Computed values

[DFT (PBE)] BaCaNb2O6 in P4/mmm, #123: lowest zone-center optical phonon frequency (negative if imaginary) = -87.05 cm^-1
[MACE-MPA-0 (machine-learned potential)] Fe3BiO8 in R-3m (remark: doubtful: it relaxed to a cell whose proportions differ from the given one's by over 8%): lowest zone-center optical phonon frequency (negative if imaginary) = -111.3 cm^-1
[DFT (PBE)] GaAl3P2As2 in Pm, #6: lowest zone-center optical phonon frequency (negative if imaginary) = 87.99 cm^-1, direction-averaged optical dielectric constant = 9.581, long-wavelength refractive index n∞ averaged over polarisation directions = 3.095
[DFT (PBEsol)] NbP in I41md, +1% biaxial strain in the (001) plane: lowest zone-center optical phonon frequency (negative if imaginary) = 180.4 cm^-1
[PET-OMAD-S (machine-learned potential)] In3AsSb2 in Imm2, #44, +2.25% biaxial strain in the (001) plane: lowest zone-center optical phonon frequency (negative if imaginary) = 40.10 cm^-1
[r2SCAN meta-GGA] LaAu in Cmcm, #63: lowest zone-center optical phonon frequency (negative if imaginary) = 59.49 cm^-1
[DFT (PBEsol)] Sc2InGaO6 in P-3m1, #164, +2% biaxial strain in the (0001) plane, other dimensions held: lowest zone-center optical phonon frequency (negative if imaginary) = 39.08 cm^-1, direction-averaged optical dielectric constant = 4.932
[PET-OMat-S (machine-learned potential)] NiPdIn2 in C2/m, #12: lowest zone-center optical phonon frequency (negative if imaginary) = 46.72 cm^-1
[PET-OMat-S (machine-learned potential)] Mo8N5 in Cmmm, #65: lowest zone-center optical phonon frequency (negative if imaginary) = -171.2 cm^-1
[DFT (PBE)] ordered InAs0.5Sb0.5 in P3m1, #156: lowest zone-center optical phonon frequency (negative if imaginary) = 33.30 cm^-1
[MACE-MPA-0 (machine-learned potential)] PbTi2SnSe6 in P4/mmm, #123: lowest zone-center optical phonon frequency (negative if imaginary) = -114.3 cm^-1
[MACE-MPA-0 (machine-learned potential)] CoPt3Ge2Si2 in Pm: lowest zone-center optical phonon frequency (negative if imaginary) = 51.25 cm^-1
[PET-OMat-S (machine-learned potential)] NaSb in P4/mmm, #123: lowest zone-center optical phonon frequency (negative if imaginary) = 105.5 cm^-1
[PBE+D3(BJ)] AuScCl4 in C2/m, #12: lowest zone-center optical phonon frequency (negative if imaginary) = -97.87 cm^-1
[PET-OMAD-S (machine-learned potential)] In3Ga3NSb5 in Cm, #8: lowest zone-center optical phonon frequency (negative if imaginary) = 29.04 cm^-1
[DFT (PBEsol)] NiAs-type magnesium telluride, -2% biaxial strain in the (10-10) plane: lowest zone-center optical phonon frequency (negative if imaginary) = 99.30 cm^-1, direction-averaged optical dielectric constant = 9.049, long-wavelength refractive index n∞ averaged over polarisation directions = 3.008
[PET-OMAD-S (machine-learned potential)] SbGaS2Te in Imm2: lowest zone-center optical phonon frequency (negative if imaginary) = -155.4 cm^-1
[DFT (PBEsol)] B2 nickel monoaluminide in Pm-3m, #221, +3.6% uniaxial strain along [001], other dimensions held: lowest zone-center optical phonon frequency (negative if imaginary) = 281.2 cm^-1
[r2SCAN meta-GGA] ordered Sn0.5Ge0.5O2 in I-4m2, #119, +1.2% uniaxial strain along [001]: lowest zone-center optical phonon frequency (negative if imaginary) = 155.8 cm^-1
[PET-OMAD-S (machine-learned potential)] tantalum monophosphide (TaP) in I41md, #109, -2.4% uniaxial strain along [100]: lowest zone-center optical phonon frequency (negative if imaginary) = 133.5 cm^-1
[PET-OMAD-S (machine-learned potential)] Y3Sc2GaN6 in P3m1, #156: lowest zone-center optical phonon frequency (negative if imaginary) = 69.78 cm^-1
[AM05] PtLiSi in F-43m, #216, +3% biaxial strain in the (001) plane, other dimensions held: lowest zone-center optical phonon frequency (negative if imaginary) = 232.4 cm^-1
[PET-MAD-S 1.6+D3(BJ) (machine-learned potential)] NaBrF in I4/mmm, #139: lowest zone-center optical phonon frequency (negative if imaginary) = 51.80 cm^-1
[MACE-MPA-0 (machine-learned potential)] B2AsPO8 in I-4, #82: lowest zone-center optical phonon frequency (negative if imaginary) = 78.54 cm^-1
[PBE+D3(BJ)] aluminium trichloride (AlCl3) in C2/m, #12, +1% biaxial strain in the (001) plane: lowest zone-center optical phonon frequency (negative if imaginary) = 111.8 cm^-1, direction-averaged optical dielectric constant = 3.088
[optB88-vdW] K3As in Fm-3m: lowest zone-center optical phonon frequency (negative if imaginary) = 72.59 cm^-1
[SevenNet-0 (machine-learned potential)] CaYbMg4Bi4 in C2/m, #12: lowest zone-center optical phonon frequency (negative if imaginary) = 27.31 cm^-1
[DFT-LDA] BiTeCl in P63mc: lowest zone-center optical phonon frequency (negative if imaginary) = 22.40 cm^-1
[PET-OMat-S (machine-learned potential)] purple plague (gold dialuminide), +1.5% uniaxial strain along [001], other dimensions held: lowest zone-center optical phonon frequency (negative if imaginary) = 192.6 cm^-1
[PET-OMat-S (machine-learned potential)] molybdenum(IV) telluride (MoTe2), two-dimensional structure: lowest zone-center optical phonon frequency (negative if imaginary) = 114.5 cm^-1
[GFN1-xTB (tight binding)] Sn3Si5 in P-43m, on the lattice of Si5Ge3: lowest zone-center optical phonon frequency (negative if imaginary) = -79.40 cm^-1
[r2SCAN meta-GGA] wurtzite cadmium(II) selenide in P63mc, #186: lowest zone-center optical phonon frequency (negative if imaginary) = 33.97 cm^-1